Computed values

the reaction CH3OH* → CH3* + OH* on Ru(10-15) precovered with 1.2 dmbd per nm² (1.69 nm² cell, dmbd: 2,3-dimethylbutadiene) was studied in harmonic transition-state theory on RPBE//rev-vdW-DF2, where its log10 of the forward rate constant in s⁻¹ (200 °C) equals -1.4, its log10 of the forward rate constant in s⁻¹ (300 °C) equals 1.1, its log10 of the forward rate constant in s⁻¹ (400 °C) equals 2.9, its log10 of the backward rate constant in s⁻¹ (300 °C, per site at unit coverages) equals -11.9 and its log10 of the reaction probability per collision from the gas (300 °C, if the layer doesn't block it) equals -12.7.
Within r²SCAN, H in an interstitial position paired with a W-for-Hf substitution in monoclinic HfO2 (space group P21/c, No. 14) (spin state with total moment 0 μB for defect charge +3 and 1 μB for defect charge +2) (remark: the pair isn't bound at some charges; this method missed its lab check) is found to have a transition level above valence band (+3/+2) of 2.03 eV and a transition level below conduction band (+3/+2) of 2.55 eV.
An Ir-for-Ge substitution in rutile GeO2 (space group P42/mnm, No. 136) (spin state with total moment 1 μB for defect charge 0 and 0 μB for defect charge -1) was studied in DD-r2SCAN, where its transition level above valence band (0/-1) equals 3.34 eV and its transition level below conduction band (0/-1) equals 1.66 eV.
Within rev-vdW-DF2, the reaction SiCl3* → SiCl2* + Cl* on Ru/Si-terminated CsCl-type RuSi(110) precovered with 14.4 Si per nm² (simulation cell of 0.97 nm² in the surface plane) is found to have a Si-Cl distance in the transition state (breaking bond) of 2.45 Å, a magnitude of the transition state's imaginary frequency (rigid slab) of 38 cm-1, a net Bader charge on the adsorbate in the transition state of -0.54 e and a zero-point correction to the forward barrier of -0.03 eV.
Within r²SCAN, a Zn atom (bonded to 4 O; to 5 O without the defect; 3.79 Å from the defect) at interstitial H (charge -1; as a hydroxyl; nearest metals Zn at 2.5 Å, Zn at 2.5 Å, Zn at 2.5 Å, Zn at 2.6 Å and Zn at 3.1 Å) in amorphous indium-zinc oxide (1:5 In:Zn) (remark: not checked against measurements; a learned potential made the glass; it may ionize in a larger cell; metals trap two of the electrons, and in HSE06 such forms are almost never as stable as charge +1; without the cell's charged background, about 0.2 eV higher per unit of positive charge; with the core hole its sign may differ) is found to have an initial-state Zn 1s binding-energy shift (relative to its element's mean in the defect-free film) of 0.54 eV and an initial-state Zn 1s binding-energy shift (relative to the same atom without the defect) of 0.22 eV.
Within LAK on r2SCAN geometries, Ge-site-doped SiGe (F-43m) with 7.3×10²⁰ Zn atoms per cm³ (3.12% of that sublattice) (periodically doped ordered alloy, neutral impurities, r2SCAN cell parameters from before doping, excluding SOC) (remark: the same calculation in HSE06 missed its lab check) is found to have a calculated change in the band gap (undoped host with as many holes in jellium) of 0.030 eV, an optical effective mass (undoped host with as many holes in jellium) of 0.365 m_e and a unscreened plasma energy (undoped host with as many holes in jellium) of 2.35 eV.
Within HSE, Fe on Si's site in zinc-blende SiGe (space group F-43m) (an ordered alloy, charge -1, spin 5/2, about Td symmetry, nucleus: Si with 4 Ge at 2.39 to 2.40 Å, 7.85 Å from the atom with the most spin, mean of 12 alike) (remark: the ground state is unsure; the isotropic part lacks core polarization) is found to have an isotropic ²⁹Si hyperfine coupling a of -1.01 MHz and an axial ²⁹Si hyperfine coupling b (A∥ = a + 2b) of -0.23 MHz.
Within r2SCAN+rVV10, one Ar atom in a-Ga2O3 (lowest-energy interstitial site of one cell, centre 1.49 Å from the nearest pristine host atom, shortest contact with the host Ar···O 2.67 Å, static configuration) (remark: a learned potential made the glass; bonds of the glass change) is found to have a Bader charge of Ar of -0.03 e, a largest displacement of an atom of the glass of 1.22 Å, a strain energy of the glass of 0.79 eV and a strain energy that stays once the gas is removed of 0.21 eV.
Within r2SCAN+rVV10, a ferroelectric o-phase (Pca21) Hf0.5Zr0.5O2 (001) layer between two grounded O-terminated IrO2 (100) contacts (8 cation planes thick, ordered alloy, rutile IrO2 strained to fit the film, abrupt single-domain model, polarization counted from cubic fluorite, with 1/2 O removed and 1/2 F added for each outermost cation at its top interface, polarized away from the top interface, at the interface that the polarization points toward) (remark: not checked against measurements; the film reconstructed here) is found to have an areal density of contacts from the film's Zr to the electrode's O of 6.3 per nm², a shortest length of contacts from the film's Zr to the electrode's O of 2.04 Å, a mean length of contacts from the film's Zr to the electrode's O of 2.21 Å, an areal density of contacts from the film's Hf to the electrode's Ir of 6.3 per nm², a shortest length of contacts from the film's Hf to the electrode's Ir of 2.67 Å and a mean length of contacts from the film's Hf to the electrode's Ir of 3.23 Å.
Pt migration by the vacancy mechanism in Mo3Si (space group Pm-3n) (on Mo's site, paired with a vacancy of Mo) was studied in PBEsol on r2SCAN geometries (remark: the same calculation in r2SCAN missed its lab check; an upper bound), where its activation energy of diffusion at a fixed vacancy concentration equals 1.78 eV.
A Ga atom (bonded to 4 O; 2.79 Å from the defect) at interstitial H (charge -1; as a hydroxyl; nearest metals Zn at 2.6 Å, In at 2.7 Å, Ga at 2.8 Å, Zn at 2.8 Å and In at 2.8 Å) in amorphous phase of In-Ga-Zn-O with 5:1:6 cation stoichiometry was studied in r²SCAN (remark: not checked against measurements; a learned potential made the glass; it may ionize in a larger cell; metals trap two of the electrons, and in HSE06 such forms are almost never as stable as charge +1; without the cell's charged background, about 0.2 eV higher per unit of positive charge; with the core hole its sign may differ), where its initial-state Ga 1s binding-energy shift (relative to its element's mean in the defect-free film) equals -0.09 eV and its initial-state Ga 1s binding-energy shift (relative to the same atom without the defect) equals 0.00 eV.
An O atom (neighbours Ga at 1.83 Å (which has 4 O), In at 2.14 Å (7 O), In at 2.33 Å (5 O); H at 2.24 Å; 2.24 Å from the defect) at an O vacancy holding one H (charge -1; as H on metal; the missing O was bonded to 2 In and 1 Ga; nearest metals Ga at 1.6 Å, In at 1.9 Å, In at 2.4 Å, In at 3.1 Å and Ga at 3.1 Å) in amorphous indium-gallium oxide (2:1 In:Ga) was studied in HSE06 on r2SCAN geometries (remark: such values missed their lab check; a learned potential made the glass; metals trap two of the electrons, and in HSE06 such forms are almost never as stable as charge +1), where its quadrupole coupling C_Q of ¹⁷O equals 3.30 MHz and its field-gradient asymmetry η equals 0.83.
The etch step *Ga + *NH2 + HF(g) → *Ga-F + NH3(g) (HF turning NH2 into NH3; once the site has reacted with 1 HF) on GaN(10-10) surface with one terminal Ga-F bond per top-layer Ga and one terminal N-H bond per top-layer N (periodic slab with a lateral area of 0.99 nm²) was studied in r2SCAN+rVV10, where its change in the cell's outward dipole (after the step, with any gaseous product gone, from the surface before the step) equals 0.02 e Å.
Within GGA-PBEsol, Ga-substituted wurtzite ZnO (cation-site fraction 12.5%) with compensating cation vacancies (cation-site fraction 6.25%) (no applied stress, one SQS realization with cell contents Zn39Ga6O48) is found to have a lattice constant a of 3.234 Å and a lattice constant c of 5.182 Å.
the second intermediate in the aqueous cleavage of the Si-Ge bond of SiH3-GeH3 (a cluster model of SiGe) by F⁻ with NH4⁺ (3 further explicit waters, etchant at 1 mol/L, its parts already together, associative path; at this point: with the bond broken and a new group on the center) was studied in B3LYP-D4/C-PCM, where its Si-Ge distance (bond to the leaving group) equals 3.549 Å, its Si-F distance (new bond) equals 1.667 Å and its angle between the new bond and the bond to the leaving group equals 162 degrees.
WCl5 on Cl-terminated Si(111), all top-layer Si dangling bonds capped by Cl (molecularly adsorbed at 0.87 per nm²) was studied in HSE06-D3//r2SCAN+rVV10 (remark: not checked against measurements), where its adsorption energy (negative if bound) equals -0.49 eV.
The etch step (*O)3Si(CH3) + HF(g) + H2O(g) → (*O)3SiF + CH4(g) + H2O(g) (HF replacing CH3, with H2O as the proton's relay) on single-silanol-terminated (101) surface of α-cristobalite SiO2 with a hydroxyl density of 4.9 nm⁻² (periodic slab with a lateral area of 1.63 nm²) was studied in rev-vdW-DF2//r2SCAN+rVV10 (remark: r2SCAN+rVV10 missed its lab check on barriers; a higher saddle may lie on the way; a lower path may exist; other bonds change too), where its activation barrier (from the adsorbed state) equals 2.12 eV, its transition-state energy (relative to the separated reactants) equals 0.80 eV and its reverse barrier (from the adsorbed products) equals 2.49 eV.
Within r²SCAN, Cl(i) migration in IrSi (space group Pnma, No. 62) (at the energy maximum along the 3D migration pathway, 2 Si and 2 Ir around Cl, host Si pushed off regular sites) is found to have a Bader charge of Cl of -0.77 e and a Bader volume of Cl of 14.1 Å³.
Within r2SCAN-D4//ωB97X-D3(BJ), the gas-phase protolysis MoF5 + H2O2 → Mo(OOH)F4 + HF (remark: the same calculation in ωB97M-V missed its lab check on activation energies; the saddle lies below the separated products) is found to have an activation enthalpy at 298 K (from separated reactants, doublet path) of -26.3 kJ/mol.
The reaction Ge-Se + HCl → Ge-Cl + H-Se of one molecule with one Ge-Se bond in a-GeSe2 (one 2.38 Å bond taken as typical, in a 80° Ge–Se–Ge linkage with 4 Se on the attacked Ge and 2 Ge on the leaving-group Se, once the product has formed) was studied in r2SCAN+rVV10 (remark: a learned potential made the glass), where its distance from the attacked Ge to the leaving Se equals 3.38 Å, its distance from the attacked Ge to the molecule's Cl equals 2.19 Å, its distance from the molecule's Cl to the transferred H equals 4.58 Å and its distance from the leaving Se to the transferred H equals 1.48 Å.
Within HSE06-D3(BJ)//r2SCAN+rVV10, the reaction AlCH3(g) + H* → AlH(CH3)* (insertion in a surface bond) at a surface In atom on H-terminated InN(0001) (three out of four top-layer atoms carry H, 1.30 nm² simulation cell) (remark: not checked against measurements; a carrier lies partly on the slab's underside) is found to have a transition-state energy (relative to the separated reactants) of -2.06 eV and a reverse barrier of 0.60 eV.
the reaction SiH3N(CH3)2* → N(CH3)2* + SiH3* on Si-terminated MnP-type RhSi(011) (axes b < a < c) precovered with 10.1 F per nm² (1.58 nm² cell) was studied in RPBE//rev-vdW-DF2 (remark: the layer has a lower arrangement that the search missed; the barrier may be far too high, as the path may not begin at the reactant's lowest pose; the surface itself rearranges; counts from the reactant's rearranged layer; the top may be too high, as its layer is in a higher form than the reactant's; may include a further rebuilding of the surface; any barrier to entering the layer is left out; only an estimate, as no saddle converged; further bonds break past the saddle), where its energy of the transition state relative to the gas-phase reactant equals 0.64 eV.
Within r2SCAN+rVV10//rev-vdW-DF2, the reaction Cu(P(CH3)3)(acac)* → Cu(CH3C(O)CHC(CH2)O)(P(CH3)3)* + H* on Al-terminated θ-CuAl2(001) precovered with 1.6 acac per nm² (1.83 nm² cell, acac: acetylacetonate) (remark: the same calculation in rev-vdW-DF2 missed its lab check on clean surfaces' barriers; the surface itself rearranges) is found to have an energy of the transition state less that on the clean surface, both relative to the gas of -0.10 eV.
the reaction AlH(CH3)2* → AlH(CH3)* + CH3* on Al-terminated RuAl(100) precovered with 2.5 (EtCp) per nm² (simulation cell of 1.61 nm² in the surface plane) was studied in optB88-vdW//rev-vdW-DF2 (remark: the same calculation in rev-vdW-DF2 missed its lab check on clean surfaces' barriers; the layer rearranges into a higher form than its reference, and a lower one may exist; the barrier may be too high, as the path starts above the reactants' lowest state; the search may have missed a lower arrangement of the layer; the barrier may be too low, as DFT didn't follow the whole path), where its activation barrier from the adsorbed reactant equals 1.49 eV and its reverse activation barrier from the separately adsorbed products equals 1.28 eV.
the reaction Ti(N(CH3)2)2Cl2* + SiH3* → Ti(N(CH3)2)2Cl* + SiH3Cl* on Si/Ti-terminated Ti5Si3(0001) was studied in rev-vdW-DF2 (remark: this method missed its lab check; the program warned about an electronic state; the barrier may be too low, as DFT didn't follow the whole path; the barrier may be far too high, as the path may not begin at the reactant's lowest pose), where its activation barrier from the separately adsorbed reactants equals 0.92 eV.
Within HSE, Hf on La's site next to Sr on La's site in hexagonal La2O3 (space group P-3m1) (charge +1, spin 1/2, about C1 symmetry, nucleus: La with 8 O at 2.34 to 2.86 Å, 2.81 Å from the atom with the most spin) (remark: a lower, rearranged state exists; the isotropic part lacks core polarization) is found to have an isotropic ¹³⁹La hyperfine coupling a of -14.8 MHz and an axial ¹³⁹La hyperfine coupling b (A∥ = a + 2b) of -1.14 MHz.
the reaction Al(CH3CH(CH2)CH3)(N(CH3)2)* → Al(N(CH3)2)* + CH3CH(CH2)CH3* on Al-terminated D023-ZrAl3(110) was studied in optB88-vdW//rev-vdW-DF2 (remark: the same calculation in rev-vdW-DF2 missed its lab check), where its activation barrier from the adsorbed reactant equals 0.88 eV.
Within HSE06 on r2SCAN geometries, an extra Sn atom in amorphous In2O3 (Fermi level at mid-gap) (remark: not checked against measurements; a learned potential made the glass; the cell was lower at charge +3, which isn't counted) is found to have a most stable charge state of 4 e.
Within HSE, Ni on Al's site in rhombohedral LaAlO3 (space group R-3c) (in its lowest form at each charge) (remark: rough, as the host's stress is far from linear; not checked against measurements) is found to have a change in formation energy at a hydrostatic volume change of -1.5% (charge +1, Fermi level at the valence band top) of -16 meV, a change in formation energy at a hydrostatic volume change of +1.5% (charge +1, Fermi level at the valence band top) of 14 meV, a change in formation energy at -2% biaxial strain in the (001) plane (charge +1, Fermi level at the valence band top) of -19 meV, a change in formation energy at +2% biaxial strain in the (001) plane (charge +1, Fermi level at the valence band top) of 77 meV, a change in formation energy at -1% strain under uniaxial stress along [100] in the most favourable orientation (charge +1, Fermi level at the valence band top) of 72 meV and a change in formation energy at +1% strain under uniaxial stress along [100] in the most favourable orientation (charge +1, Fermi level at the valence band top) of 30 meV.
Within r2SCAN+rVV10, the etch step *ZrBr + HBr(g) → *ZrBr-Br + H (on 1 O), where Br is shared with Zr (HBr splitting its H-Br bond; once the site has reacted with 1 HBr) on bare (001) surface of monoclinic ZrO2 (periodic slab with a lateral area of 1.07 nm²) (remark: the surface is metastable, as it has a lower form; charges from the smooth valence density) is found to have a total Bader charge of the atoms that came from the gas (with the products adsorbed) of 0.03 e.
An O atom (bonded to 2 In and 1 Ga; 2.53 Å from the defect) at interstitial H (charge +1; as a hydroxyl; nearest metals Ga at 2.4 Å, Ga at 2.5 Å, In at 2.7 Å, Ga at 2.9 Å and Ga at 3.0 Å) in amorphous phase of In-Ga-Zn-O with 2:3:1 cation stoichiometry was studied in r²SCAN (remark: not checked against measurements; a learned potential made the glass; without the cell's charged background, about 0.2 eV higher per unit of positive charge; with the core hole its sign may differ), where its initial-state O 1s binding-energy shift (relative to its element's mean in the defect-free film) equals -0.11 eV and its initial-state O 1s binding-energy shift (relative to the same atom without the defect) equals 0.08 eV.
gaseous CHFI2 (name: fluorodiiodomethane) was studied in G0W0@ωB97X-D3(BJ)//ωB97X-D3(BJ), where its binding energy of occupied level 1 (counted from the highest, with levels of like energy grouped) equals 9.7 eV, its binding energy of occupied level 2 (counted from the highest, with levels of like energy grouped) equals 10.2 eV, its binding energy of occupied level 3 (counted from the highest, with levels of like energy grouped) equals 10.7 eV, its binding energy of occupied level 4 (counted from the highest, with levels of like energy grouped) equals 12.3 eV, its binding energy of occupied level 5 (counted from the highest, with levels of like energy grouped) equals 13.5 eV and its binding energy of occupied level 6 (counted from the highest, with levels of like energy grouped) equals 16.7 eV.